compound	space group	case	theory	remark	result	lab value
AgCoB	P4/nmm	-	GGA-PBEsol	-	elastic stiffness coefficient c33 222.8 GPa; elastic stiffness coefficient c44 31.95 GPa; directionally averaged bare plasma frequency 4.537 eV; unscreened plasma energy in the basal plane 4.656 eV; free-carrier plasma energy in the c direction 4.289 eV; orientationally averaged ρλ figure of merit 11.97 10⁻¹⁶ Ω m²	-
NaHTe	C2, No. 5	-	PBEsol+SOC	-	calculated E_g 2.13 eV	-
BeCu₂SnTe₄	I4̄, No. 82	-2.4% uniaxial strain along [100]	HISS	-	calculated E_g 1.16 eV	-
ZnAlPO	Pca2₁, No. 29	-	GGA-PBEsol	-	effective mass of electrons 0.22 m_e	-
NbAl₇	Fm3̄m, No. 225	-	PET-OMat-S (machine-learned potential)	-	Hill-averaged shear modulus G_H 28.72 GPa; VRH Young's modulus 77.75 GPa; elastic stiffness coefficient c11 128.7 GPa; elastic stiffness coefficient c12 68.33 GPa; elastic stiffness coefficient c44 27.78 GPa; Hill-averaged Poisson ratio 0.353	-
Nb₅Ti	C2/m, No. 12	-	GGA-PBEsol	-	V/N 17.3 Å^3/atom	-
Y3Ni2Au	P4/mmm	-	HISS	-	average DOS within approximately ±0.2 eV of the Fermi level 0.509 states/eV per atom	-
Cs2PbI2At2	I4/mmm	at 1.5 GPa	GGA-PBEsol	without LO-TO splitting	ω_max(Γ) 122 cm⁻¹	-
Sc₃Os₃Ge₂Si	P6̄2m, No. 189	-	DFT-LDA	-	calculated E_g 0.00 eV	-
HfV3Al2C2	P3m1	-	GGA-PBEsol	-	formation energy per atom -0.56 eV/atom	-
Mg₂Zn₅S₅Te₂	R3m, No. 160	-	HSE06 hybrid DFT	-	calculated lowest direct bandgap 1.223 eV; direction-averaged hole mass m_h (harmonic mean) 0.335 m_e	-
Zn₃CdSSe₂Te	P1, No. 1	-	GGA-PBEsol	-	compression modulus 60 GPa	-
LuScSe₂BrCl	Pmm2, No. 25	-	SevenNet-l3i5+D3(BJ) (machine-learned potential)	-	compression modulus 30 GPa	-
ScTiN	P3m1	on the lattice of ScZrN	r2SCAN meta-GGA	-	ρλ perpendicular to the c-axis 13.37 10⁻¹⁶ Ω m²; ρλ along the c-axis 19.48 10⁻¹⁶ Ω m²	-
ZnMnF₆	R3̄, No. 148	on the lattice of ZnIrF6	r2SCAN meta-GGA	-	highest spin moment of any atom 2.588 μB	-
YZr₃Co₆Al₂	R3m, No. 160	-	r²SCAN+rVV10	-	formation energy per atom -0.26 eV/atom	-
half-Heusler ZrPdSn	-	-1% biaxial strain in the (111) plane	PET-MAD-S 1.6 (machine-learned potential)	-	lowest ω_opt(Γ) (< 0 if imaginary) 175.9 cm⁻¹	-
CaInSiH	P3m1, No. 156	-	HISS	-	lowest ω_opt(Γ) (< 0 if imaginary) 122.5 cm⁻¹	-
SiGe	R3̄m, No. 166	+1.5% biaxial strain in the (0001) plane	HSE06 hybrid DFT	-	calculated lowest direct bandgap 0.982 eV	-
Pd3Si	C2/m	-	GGA-PBEsol	-	V/N 14.1 Å^3/atom	-
Ga₃AlN₂P₂	Cm, No. 8	+1.5% uniaxial strain along [010], other dimensions held	PET-OMat-S+D3(BJ) (machine-learned potential)	-	strain energy E_s 2.375 meV/atom; tension-positive uniaxial stress 3.312 GPa	-
AgIn₃As₂S₂	P4̄m2, No. 115	-	HSE06 hybrid DFT	-	formation energy per atom -0.44 eV/atom	-
InAlS₂	P1̄, No. 2	-	r2SCAN meta-GGA	-	calculated E_g 0.88 eV	-
LaHTeS	Pm, No. 6	-	MS1	-	V/N 27.0 Å^3/atom	-
HfZr₅Rh₄Cu₂	I4mm, No. 107	-	vdW-DF-cx	-	calculated E_g 0.00 eV	-
Ga2Al3Sb5	Cm	-	GGA-PBEsol	-	V/N 28.9 Å^3/atom	-
CdCl₃	C2, No. 5	-	GGA-PBEsol	-	calculated E_g 2.72 eV	-
AgCuAsO₄	I4̄, No. 82	+4.5% shear strain between [100] and [001]	LDA+U	-	magnetic moment 0.14 μB per atom	-
ZnS	P3m1, No. 156	-2% biaxial strain in the (11-20) plane	r2SCAN meta-GGA	-	a 3.770 angstrom; c-axis length 30.51 angstrom; mass density 4.233 g/cm^3; average nearest-neighbour interatomic distance 2.309 angstrom; min. S–1NN distance 2.308 angstrom; d_max from S to its first coordination shell 2.325 angstrom	unstrained ZnS (phase not stated): density 4.08 g/cm³
Sc₂Se₃	P2₁/m, No. 11	-	GGA-PBEsol	doubtful	mean clamped-ion dielectric constant 9.625; mean phonon thermal conductivity κ_ph at a temperature of 300 K 3.561 W m-1 K-1; directionally averaged lattice thermal conductivity at 300 K without isotope scattering 3.608 W m-1 K-1; n_∞ (orientational average) 3.102	-
ZnGa₂SiP₄	I4̄2m, No. 121	-	RPA@r²SCAN	-	formation energy per atom -0.46 eV/atom	-
HfTi2GeC4	P3m1	-	optB88-vdW	-	effective mass of electrons 0.49 m_e	-